Computed values

compound & space group & system & method & remark & surface energy [J/m²] \\
\hline
intermetallic BaIr$_{2}$Sn$_{2}$ & I4/mmm & (1 0 0) surface plane, 8.9 Å slab & optB88-vdW & doubtful: it includes the strain energy of another functional's geometry & 1.07 \\
La6PtSe5 & C2/m & (010) surface, 12.8 Å film & r2SCAN & - & 0.86 \\